Crystal; Case; Theory; Remark; Result
amorphous In-Ga-Zn oxide (In:Ga:Zn = 2:1:1); "hydroxyl's O at interstitial H (charge -1; with two electrons trapped on metals)"; LAK ΔSCF on r²SCAN geometries; "a learned potential made the glass; without the cell's charged background, about 0.2 eV higher per unit of positive charge; most sites may ionize in a larger cell; some sites aren't minima in HSE06; most sites include a lasting rearrangement of the glass; most sites are probably less stable than at charge +1"; "core-level O 1s binding-energy shift (relative to its element's mean in the defect-free film, mean over the 4 sites where it's bonded to 1 In, 1 Ga and 1 Zn) 1.93 eV; core-level O 1s binding-energy shift (relative to its element's mean in the defect-free film, mean over the 4 sites where it's bonded to 1 In and 2 Zn) 0.79 eV"
amorphous Al2O3 sandwiched between Mo(110) electrodes with 6.2 additional O atoms/nm²; "added O atom (bonded to 1 Al at 1.86 Å and 3 Mo at 2.08 to 2.19 Å; 1.1 Å outside the electrode's outer plane) at interstitial O (1.1 Å outside the electrode's outer plane) in a stack"; r²SCAN ΔSCF; "atoms' shifts narrowly missed their lab check; one small model of the interface; the stack has a lower, rebuilt form; the shift's zero is unsure by a few tenths of an eV"; core-level O 1s binding-energy shift (relative to the mean line 3 to 5.5 Å from the metal in the amorphous Al2O3 without the defect) -1.27 eV
amorphous HfO2 on an amorphous InGaZn4O7 substrate; "O atom (bonded to 1 Ga at 1.85 Å, 1 Zn at 2.02 Å and 2 In at 2.25 to 2.27 Å; 2.3 Å from the defect's centre; 3.2 Å into the amorphous InGaZn4O7 from the interface) at a Zn vacancy with added H (charge -1; 1.4 Å into the amorphous InGaZn4O7 from the interface) in a stack"; HSE06 ΔSCF; "atoms' shifts narrowly missed their lab check; one small model of the interface; includes a wider rearrangement of the stack; the passivant doesn't stay bonded at the defect"; core-level O 1s binding-energy shift (relative to the mean line inside the amorphous InGaZn4O7 without the defect) 0.10 eV
amorphous GaZnO_x (Ga/Zn = 5/1); "O atom (neighbours Ga at 1.80 Å (which has 4 O), Ga at 1.84 Å (3 O); 2.34 Å from the defect) at an O vacancy (charge 0; the missing O was bonded to 3 Ga; nearest metals Ga at 1.2 Å, Ga at 1.7 Å, Ga at 2.6 Å, Ga at 3.1 Å and Ga at 3.1 Å)"; LAK ΔSCF on r²SCAN geometries; "not checked against measurements; a learned potential made the glass; includes a lasting rearrangement of the glass"; core-level O 1s binding-energy shift (relative to its element's mean in the defect-free film) -0.79 eV
amorphous 3:2:1 indium-gallium-zinc oxide; "O atom (neighbours Ga at 1.86 Å (which has 4 O), In at 2.16 Å (5 O), In at 2.46 Å (6 O); 2.06 Å from the defect) at an O vacancy (charge +2; the missing O was bonded to 2 In and 1 Ga; nearest metals Ga at 2.1 Å, In at 2.4 Å, In at 2.4 Å, In at 3.5 Å and Ga at 3.7 Å)"; HSE06 ΔSCF on r²SCAN geometries; "not checked against measurements; a learned potential made the glass; without the cell's charged background, about 0.2 eV higher per unit of positive charge"; core-level O 1s binding-energy shift (relative to its element's mean in the defect-free film) 0.12 eV
amorphous 1:3:6 indium-gallium-zinc oxide; "O atom (neighbours Ga at 1.85 Å (which has 4 O), Zn at 1.97 Å (3 O), Zn at 2.04 Å (5 O), Zn at 2.21 Å (4 O); 2.92 Å from the defect) at an O vacancy (charge 0; the missing O was bonded to 1 Ga and 3 Zn; nearest metals Ga at 1.6 Å, Zn at 1.6 Å, Zn at 2.1 Å, Zn at 2.4 Å and Ga at 3.4 Å)"; LAK ΔSCF on r²SCAN geometries; "not checked against measurements; a learned potential made the glass"; core-level O 1s binding-energy shift (relative to its element's mean in the defect-free film) 0.02 eV
W(110)/monoclinic HfO2(010)/W(110) stack; "O atom (bonded to 1 Si at 1.86 Å and 3 W at 2.09 to 2.31 Å; bonded to the added Si; 1.4 Å outside the electrode's outer plane) at Si on Hf's site (2.8 Å into the monoclinic HfO2(010) from the electrode's outer plane) in a stack"; r²SCAN ΔSCF; "atoms' shifts narrowly missed their lab check; one small model of the interface; includes a wider rearrangement of the stack; atoms move off their sites"; core-level O 1s binding-energy shift (relative to the same atom without the defect) 0.42 eV
HfO2/SiO2 on Si0.75Ge0.25(001) strained to Si; "O atom (bonded to 1 Si at 1.62 Å and 1 Sb at 2.02 Å with an angle of 151°; bonded to the added Sb; at the Si0.75Ge0.25/SiO2 interface at the channel's upper face) at a Si dangling bond (backed by one Ge, one O and one Si) with Sb in place of the Si (charge 0; 0.3 Å into the Si0.75Ge0.25 from the Si0.75Ge0.25/SiO2 interface at the channel's upper face) in a stack"; r²SCAN ΔSCF on HSE06 geometries; "atoms' shifts narrowly missed their lab check; one small model of the interface; the alloy is an ordered stand-in"; core-level O 1s binding-energy shift (relative to the same atom without the defect) -0.94 eV
amorphous InZnO_x (In/Zn = 1/5); "O atom (neighbours Zn at 1.96 Å (which has 4 O), Zn at 1.97 Å (4 O), Zn at 2.02 Å (4 O), In at 2.15 Å (3 O); 3.09 Å from the defect) at an O vacancy holding one H (charge -1; as H on metal; the missing O was bonded to 2 In and 2 Zn; nearest metals Zn at 1.8 Å, Zn at 2.0 Å, In at 2.3 Å, In at 2.7 Å and Zn at 3.4 Å)"; r²SCAN ΔSCF; "not checked against measurements; a learned potential made the glass; it may ionize in a larger cell; metals trap two of the electrons, and in HSE06 such forms are almost never as stable as charge +1; without the cell's charged background, about 0.2 eV higher per unit of positive charge"; core-level O 1s binding-energy shift (relative to its element's mean in the defect-free film) -0.31 eV
amorphous InGaO_x (In/Ga = 1/2); O atom (neighbours Ga at 1.84 Å (which has 5 O), Ga at 1.85 Å (4 O), In at 2.15 Å (6 O)), melt-quench model no. 7, without defects; r²SCAN ΔSCF; "not checked against measurements; a learned potential made the glass"; core-level O 1s binding-energy shift (relative to its element's mean in the defect-free film) -0.06 eV
amorphous HfO2 on monolayer MoS2; "O atom (bonded to 4 Hf at 2.06 to 2.44 Å; 4.2 Å from the defect's centre; 4.0 Å into the amorphous HfO2 from the other interface) at an O vacancy (charge +2; 6.1 Å into the amorphous HfO2 from the interface) in a stack"; r²SCAN ΔSCF on HSE06+D3(BJ) geometries; "atoms' shifts narrowly missed their lab check; one small model of the interface; includes a wider rearrangement of the stack"; core-level O 1s binding-energy shift (relative to the same atom without the defect) 0.86 eV
amorphous HfO2 on monolayer WS2; "O atom (bonded to 1 H at 0.96 Å and 2 Hf at 2.09 to 2.26 Å; bonded to the added H; 1.3 Å into the amorphous HfO2 from the interface) at interstitial H (charge +1; 0.5 Å into the amorphous HfO2 from the interface) in a stack"; HSE06 ΔSCF on HSE06+D3(BJ) geometries; "atoms' shifts narrowly missed their lab check; one small model of the interface"; core-level O 1s binding-energy shift (relative to the same atom without the defect) 2.39 eV
amorphous InGaO_x (In/Ga = 3/1); "O atom (neighbours Ga at 1.98 Å (which has 4 O), In at 2.15 Å (5 O), In at 2.22 Å (5 O), In at 2.27 Å (5 O); 2.7 Å from the defect) at an O vacancy (charge 0; the missing O was bonded to 4 In; nearest metals In at 1.5 Å, In at 2.2 Å, In at 2.2 Å, In at 2.5 Å and In at 3.7 Å)"; HSE06 ΔSCF on r²SCAN geometries; "not checked against measurements; a learned potential made the glass"; core-level O 1s binding-energy shift (relative to its element's mean in the defect-free film) 0.48 eV
pristine Pd(111); O atom (bonded to H and C, and to Pd of the surface) of intact adsorbed iPrOH, surface coverage 0.95 nm⁻²; r²SCAN ΔSCF on r²SCAN+rVV10 geometries; not checked against measurements; "core-level O 1s binding-energy shift (relative to O bonded to H and C in gaseous iPrOH, after adding the adsorbate-free surface's work function) -0.87 eV; initial-state part of the O 1s shift (relative to O bonded to H and C in gaseous iPrOH, after adding the adsorbate-free surface's work function) 2.14 eV; final-state (screening) part of the O 1s shift (relative to O bonded to H and C in gaseous iPrOH, after adding the adsorbate-free surface's work function) -3.01 eV"
amorphous InZnO_x (In/Zn = 5/1); "O atom (of a hydroxyl; neighbours In at 2.26 Å (which has 5 O), In at 2.26 Å (6 O), In at 2.30 Å (5 O); H at 1.020 Å; 1.02 Å from the defect) at interstitial H (charge +1; as a hydroxyl; nearest metals In at 2.6 Å, In at 2.6 Å, In at 2.6 Å, In at 2.8 Å and Zn at 2.8 Å)"; r²SCAN ΔSCF; "a learned potential made the glass; includes a lasting rearrangement of the glass; without the cell's charged background, about 0.2 eV higher per unit of positive charge"; core-level O 1s binding-energy shift (relative to its element's mean in the defect-free film) 1.00 eV
hydroxylated monoclinic HfO2(001), with 7.6 bridging OH per nm²; "O atom (bonded to H and C; donating an H bond to O) of intact adsorbed acetylacetone (enol), coverage 0.95 per nm²"; r²SCAN ΔSCF on r²SCAN+rVV10 geometries; "not checked against measurements; at best metastable, as a reacted form is lower"; "core-level O 1s binding-energy shift (relative to O bonded to H and C in gaseous Hacac) -0.67 eV; initial-state part of the O 1s shift (relative to O bonded to H and C in gaseous Hacac) 0.68 eV; final-state (screening) part of the O 1s shift (relative to O bonded to H and C in gaseous Hacac) -1.35 eV"
pristine Co(0001); "O atom (bonded to 3 Co of the surface; one of 2 alike) of the adsorbed product of the step O2 → O* + O* (O2 dissociates at its O-O bond), surface coverage 1.19 nm⁻²"; PBEsol ΔSCF on r²SCAN+rVV10 geometries; "not checked against measurements; the product may have lower forms"; core-level O 1s binding-energy shift (relative to O bonded to 2 H in gaseous H2O, after adding the adsorbate-free surface's work function) -5.17 eV
amorphous ZrO2 on an amorphous Al2O3 substrate; "O atom (bonded to 3 Zr at 2.00 to 2.58 Å; 2.4 Å from the defect's centre; 5.4 Å into the amorphous ZrO2 from the other interface) at interstitial H (charge -1; 5.2 Å into the amorphous ZrO2 from the interface) in a stack"; r²SCAN ΔSCF on HSE06 geometries; "atoms' shifts narrowly missed their lab check; one small model of the interface; includes a wider rearrangement of the stack"; core-level O 1s binding-energy shift (relative to the mean line inside the amorphous ZrO2 without the defect) -0.51 eV
SiO2/Si(110); "O atom (bonded to 2 Si at 1.60 to 1.72 Å with an angle of 138°; 3.4 Å from the defect's centre; 0.1 Å into the amorphous SiO2 from the interface) at interstitial H (charge -1; 2.6 Å into the Si from the interface) in a stack"; PBEsol ΔSCF on HSE06 geometries; "atoms' shifts narrowly missed their lab check; one small model of the interface"; "core-level O 1s binding-energy shift (relative to the same atom without the defect) -1.07 eV; initial-state part of the O 1s shift (relative to the same atom without the defect) -0.93 eV; final-state (screening) part of the O 1s shift (relative to the same atom without the defect) -0.14 eV"
baddeleyite (zirconium oxide); Hf-vacancy pair (Hf_Zr–V_O), charge 0, on the O site with 4 Zr at 2.15 to 2.27 Å, atom: O with 1 Hf at 2.11 Å and 3 Zr at 2.15 to 2.32 Å, 2.1 Å from the defect; r²SCAN ΔSCF; such values missed their lab check; "core-level O 1s binding-energy shift (relative to the same site in the perfect crystal) 0.02 eV; core-level O 1s binding-energy shift (relative to the mean over O's sites in the perfect crystal) 0.24 eV; initial-state part of the O 1s shift (relative to the same site in the perfect crystal) 0.07 eV; final-state (screening) part of the O 1s shift (relative to the same site in the perfect crystal) -0.05 eV"
Ru(0001), with a quarter layer of O in hcp hollows (2×2); O atom (bonded to C and Si) of intact adsorbed Si(nPr)(OMe)3, coverage 0.57 per nm²; PBEsol ΔSCF on r²SCAN+rVV10 geometries; not checked against measurements; core-level O 1s binding-energy shift (relative to O bonded to C and Si in gaseous Si(nPr)(OMe)3, after adding the adsorbate-free surface's work function) 0.13 eV
C-type yttrium(III) oxide; Ge-Ge pair (Ge_Y–Ge_Y), charge +2, on the Y site with 6 O at 2.25 to 2.33 Å, atom: O with 1 Ge at 1.82 Å and 3 Y at 2.44 to 2.58 Å, 1.8 Å from the defect; r²SCAN ΔSCF; such values missed their lab check; "core-level O 1s binding-energy shift (relative to the perfect crystal) 1.49 eV; initial-state part of the O 1s shift (relative to the perfect crystal) 1.49 eV; final-state (screening) part of the O 1s shift (relative to the perfect crystal) 0.00 eV"
amorphous Al2O3 on an amorphous InGa3Zn2O8 substrate; "O atom (bonded to 2 Ga at 1.79 to 1.93 Å and 1 In at 2.15 Å; 4.6 Å from the defect's centre; 4.6 Å into the amorphous InGa3Zn2O8 from the interface) at an O vacancy (charge 0; 6.5 Å into the amorphous InGa3Zn2O8 from the interface) in a stack"; PBEsol ΔSCF on HSE06 geometries; "atoms' shifts narrowly missed their lab check; one small model of the interface; not converged with the cell's size"; "core-level O 1s binding-energy shift (relative to the mean line inside the amorphous InGa3Zn2O8 without the defect) -0.53 eV; initial-state part of the O 1s shift (relative to the mean line inside the amorphous InGa3Zn2O8 without the defect) -0.61 eV"
amorphous Al2O3 on an amorphous InGaZnO4 substrate; "O atom (bonded to 1 Ga at 1.99 Å, 2 Zn at 2.03 to 2.04 Å and 1 Sn at 2.17 Å; bonded to the added Sn; 2.4 Å into the amorphous InGaZnO4 from the interface) at Sn on Ga's site with added H (charge +2; 2.0 Å into the amorphous InGaZnO4 from the interface) in a stack"; r²SCAN ΔSCF on HSE06 geometries; "atoms' shifts narrowly missed their lab check; one small model of the interface; includes a wider rearrangement of the stack"; core-level O 1s binding-energy shift (relative to the same atom without the defect) 0.75 eV